CeB6 [Pm-3m, No. 221]
functional: the free ion's multiplets
free-ion μ_eff of the f ion at 300 K: 2.6 Bohr magnetons